Computed values

PW6B95-D3(BJ)//ωB97X-D3(BJ) predicts that the reactant complex of the gas-phase abstraction Cu(Me-amd) + NH2 → Cu(CH3NC(CH2)NCH3) + NH3 (doublet; Me-amd: N,N'-dimethylacetamidinate) (remark: not checked against measurements) has an enthalpy at 298 K with respect to the infinitely separated reactants of -235.2 kJ/mol.
LAK with a full core hole on r2SCAN geometries predicts that an O atom (neighbours Ga at 1.86 Å (which has 4 O), In at 2.12 Å (5 O), In at 2.14 Å (5 O); 2.19 Å from the defect) at an O vacancy (charge +2; the missing O was bonded to 1 In and 2 Ga; nearest metals Ga at 1.8 Å, Ga at 2.3 Å, In at 2.5 Å, In at 3.1 Å and In at 3.4 Å) in a-InGaO (In:Ga = 1:1) (remark: such values missed their lab check; a learned potential made the glass) has an O K-edge XANES onset shift (same atom, with defect minus without) of 0.54 eV and an O K-edge XAS centroid shift vs. the same atom in the defect-free structure of 0.02 eV.
HSE06-D3(BJ)//r2SCAN+rVV10 predicts that the reaction Ga* + 3 F* + 2 CO(g) → Ga vacancy + GaF3(CO)2(g) at a top Ga atom (originally bonded to 5 F) on GaF3(01-12) at its fivefold site (2.01 nm² cell) (remark: not checked against measurements) has an overall reaction energy per removed atom of 3.35 eV.
HSE06 ΔSCF on r2SCAN+rVV10 geometries predicts that an F atom (bonded to B, and to Hf of the surface; F-B 1.57 Å, F-surface Hf 2.08 Å) of intact adsorbed BF3 on clean m-HfO2(001) (coverage = 0.95/nm2) (remark: not checked against measurements; the surface is metastable, as it has a lower form; partly dissociated, with a bond stretched by over 18%; at best metastable, as a reacted form is lower; a bond of the surface opens) has a F 1s binding energy shift relative to F bonded to B in gas-phase BF3 of -2.30 eV.
ωB97M-V/SMD//B3LYP-D4 predicts that the aqueous oxidation of the Si-Si bond of Si(SiH3)2F-SiH3 (a cluster model of silicon) by peracetic acid with HF (3 further explicit waters, etchant at 1 mol/L, its parts already together, multistep oxidation) (remark: this method missed its lab check) has an electronic energy of the reactant complex relative to the isolated reactants of -33.9 kJ/mol, an electronic energy of the first saddle point (Si–O bond making with H transfer) relative to the separated-reactant asymptote of -12.4 kJ/mol, an electronic energy of the intermediate (IM, adduct) relative to the separated-reactant asymptote of -17.1 kJ/mol, an electronic energy of the second transition state relative to the separated reactants (Si-O forms, Si-Si breaks, O-O breaks and 3 H transfers) of 29.3 kJ/mol and an Eel(product complex) − Eel(separated reactants) of -567.1 kJ/mol.
HISS predicts that a regular As-As bond with added F near the interface of Al2O3 on As-terminated GaAs(001) (1.0 Å into the GaAs from interface 1, the upper As-terminated (001) face of GaAs against Al2O3) (remark: one site in one model; the passivant doesn't stay bonded at the defect; the defect moves or rebonds away from this site; includes a wider rearrangement of the stack; not checked against measurements) has a ΔE_rxn for passivation at EF = (EC + EV)/2 of GaAs (molecular F2 reservoir, negative = exothermic) of -4.83 eV and a reaction energy of passivation by HF with 1/2 H2 released (negative if exothermic), EF at mid-gap of GaAs of -1.79 eV.
HSE06 predicts that Al on Zn's site next to a vacancy of In in InGaZnO4 (P2/m) (with its cations ordered, on the In site with 6 O neighbours at a mean 2.19 Å, net spin 1 μB at charge -1 and 0 μB at charge -2) (remark: from an extrapolated curve; such barriers missed their lab check, and real ones can be far lower) has a ΔEb for e⁻ capture (Marcus), initial charge state -1 of 0.08 eV, a classical activation energy for hole capture at charge -2, from the CC diagram of 0.02 eV and a non-radiative hole-capture barrier by Marcus theory, starting from charge state -2 of 0.01 eV.
GGA-PBEsol predicts that the band of the symmetric N-H stretch of weakly hydrogen-bonded NH2 bonded to Si (one mode per cell) at the reacting site before the step N-H* + SiHCl3 → N-SiHCl2* + HCl on β-Si3N4(0001) with surface densities of 6.0 nm⁻² for NH2 and 6.0 nm⁻² for NH (cell area 1.5 nm²) (remark: not checked against measurements; rough, from few k-points) has an infrared band strength per cell, summed over the two in-plane axes of 230 km/mol.
r²SCAN predicts that wurtzite-structure GaN containing 8.33 at.% zinc and 8.33 at.% zirconium relative to total cations ((0001) film, +2% biaxial strain, one Ga40Zn4Zr4N48 SQS) (remark: not checked against measurements) has an electromechanical coupling coefficient k_t² of 5.3 %.
r²SCAN predicts that Al_In defect near the interface between amorphous Al2O3 and the amorphous In3GaZn2O8 beneath it (2.3 Å from interface 1 in a-In3GaZn2O8, coordinated by 5 O) (remark: one site in one model; a metastable level in HSE06; the glass itself may hold the carrier; the same calculation in HSE06 missed its lab check) has a (+1/0) charge transition level above the a-In3GaZn2O8 VBM of 0.14 eV.
rev-vdW-DF2 on r2SCAN+rVV10 geometries predicts that one Kr atom in amorphous TiSi2O6 (remark: not checked against measurements; a learned potential made the glass) has a gas permeation barrier, taken as the maximum insertion energy along the easiest path through the glass with respect to the free gas (median of 5 supercells) of 2.00 eV.
r²SCAN predicts that GaSb (F-43m) with Se on 3.12% of the Sb sites (5.5×10²⁰ cm⁻³) (periodic array of neutral dopants, at the undoped r2SCAN+rVV10 lattice, no spin-orbit coupling) (remark: not checked against measurements) has a ratio of free-electron concentration to dopant concentration of 1.
r2SCAN+rVV10 gives a Cl atom (bonded to P; one of 3 alike) of intact adsorbed POCl3 on adsorbate-free Cu(111) (coverage = 1.14/nm2) (remark: at best metastable, as a reacted form is lower) a bond distance R(Cl–P) of 1.99 angstrom and a height relative to the topmost heavy atom of the surface before adsorption of 3.3 angstrom.
PBE0-D3(BJ)/SMD//B3LYP-D4 predicts that the breaking of the Si-N bond of the SiN_x model cluster Si(NHSiH3)(OH)2-NHSiH3 by the H3PO4/H3O⁺ pair in water (3 additional explicit water molecules, 1 M preassociated etchant, associative pathway) (remark: this method missed its lab check; ωB97M-V's Si-N barriers are far below those from measured etch rates) has an effective activation Gibbs energy at 25 °C (maximum rise above the lowest preceding minimum, reactants and off-path minima included) of 30.8 kJ/mol and a log10 of the per-bond transition state theory rate in s⁻¹ at 25 °C with 1 M preformed etchant complex of 7.4.
r²SCAN gives the C_O–Ga_Zr complex in monoclinic zirconium(IV) oxide (P2_1/c, monoclinic) (charge state -3, at the O site coordinated by 4 Zr at 2.15–2.27 Å) a Bader atomic charge at a single O site (distance to defect centre: 2.3 Å) of -1.30 e, a Bader atomic charge at a single O site (distance to defect centre: 2.5 Å) of -1.32 e, an average net Bader charge of 2 oxygen atoms at a distance of 2.6 Å from the defect centre of -1.31 e, a Bader atomic charge at a single Zr site (distance to defect centre: 2.7 Å) of 2.50 e, a Bader atomic charge at a single Zr site (distance to defect centre: 2.8 Å) of 2.51 e and a Bader atomic charge at a single Zr site (distance to defect centre: 2.9 Å) of 2.52 e.
r2SCAN with semicore states gives an O atom (bonded to 1 In and 2 Ga at 1.84 to 2.08 Å) (the lower in coupling of 2 such) in amorphous In-Ga-Zn oxide (In:Ga:Zn = 1:4:1) (defect-free, quenched sample 6) (remark: such values missed their lab check; a learned potential made the glass) a nuclear quadrupole coupling constant C_Q of ¹⁷O of 5.56 MHz.
r²SCAN predicts that Ca_Ru in Ru2Al3 (I4/mmm, tetragonal) has a partial charge on calcium from Bader analysis of 1.08 e, an atomic magnetic moment of calcium of 0.06 μ_B, a trace of the relaxation volume tensor of 14.6 Å³, a d_min(Ca-Ru) of 2.73 angstrom and a d_min(Ca-Al) of 2.76 angstrom.
r²SCAN gives O trapped at a vacancy of Si in CoSi2 (Fm-3m) (O next to 1 Si and 2 Co, including the vacancy's formation, O taken from O2 gas, removed Si referred to the pure element) (remark: not checked against measurements) a heat of solution without zero-point correction of 0.88 eV and a solution energy E_sol including zero-point energy of 0.92 eV.
CCSD(T) with measured sublimation enthalpies gives the reaction WBr5(g) + 15/17 (CH3)3CNH2(g) → W(s) + 20/17 CH3CCH(g) + 0.4412 N2(g) + 5 HBr(g) an enthalpy change of the reaction at 298 K of 3.63 eV.
PBEsol on rescaled r2SCAN geometries predicts that an excess helium atom in a-Ru50Ta50 (in one cell, at the most stable site, with nearby atoms Ta 1.96, Ru 2.42, Ru 2.56 Å away, without zero-point energy) (remark: not checked against measurements; a site's energy may be too low, if the glass itself settled; a learned potential made the glass) has a lowest solution energy per atom vs. He gas of 2.85 eV.
PBE0-D3(BJ)/SMD//B3LYP-D4 gives the aqueous cleavage of the Si-O bond of Si(CH3)(OH)2-OSi(OH)3 (a cluster model of a low-k organosilicate) by HO2⁻ with its O-O bond intact (3 extra explicit H2O, [etchant] = 1 M, associative pathway) (remark: this method missed its lab check) a Gibbs free energy of the reactant complex relative to the separated reactants at 25 °C of -25.9 kJ/mol, a ΔG of TS1 for Si-O bond formation at 25 °C with respect to the separate reactants of 21.1 kJ/mol, a free energy ΔG of the reaction intermediate referenced to infinitely separated reactants (adduct, 25 °C) of 15.1 kJ/mol, a ΔG_TS2 (Si-O breaking + H transfer, T = 25 °C, relative to the free reactants) of 49.9 kJ/mol and a product-complex free energy at 25 °C, referenced to the free reactants of 3.8 kJ/mol.
harmonic transition-state theory on RPBE//rev-vdW-DF2 predicts that the reaction SiH3N(CH3)2* → N(CH3)2* + SiH3* on Si-terminated PtSi(011) (axes b < a < c) precovered with 3.8 PF3 per nm² (surface cell area 1.58 nm²) (remark: the barrier may be far too high, as the path may not begin at the reactant's lowest pose; counts from the reactant's rearranged layer; the top may be too high, as its layer is in a higher form than the reactant's; any barrier to entering the layer is left out; may be too fast, as any rise to the separated fragments isn't counted) has a log10 of the reactive sticking coefficient at 300 °C, neglecting site blocking by the layer of -18.0.
HSE06 gives a V_O–2F complex near the Al2O3/Al0.25Ga0.75N(0001) interface (0.8 Å into amorphous Al2O3 from interface 1 (Ga face, (0001), of Al0.25Ga0.75N)) (remark: one site in one model; not checked against measurements) a binding energy (positive if bound) relative to 2 separate atoms of interstitial F 5.2 Å into the amorphous Al2O3 (Fermi level at the CBM of Al0.25Ga0.75N) of -0.96 eV.
HSE06-D3(BJ)//r2SCAN+rVV10 predicts that the reaction GeH3SiH3(g) + H* → SiH3* + GeH4(g) (exchange with a surface group; the molecule's Si atom gives one of its own H atoms to the leaving group, and takes the surface's) at a surface Ge atom next to Si on H-covered Si(001)-2×1 (2.36 nm² cell) (remark: its k-points omit Γ, so the gap may be too wide) has a lowest unoccupied energy level of the product slab with respect to vacuum, without any gaseous by-product of -3.20 eV.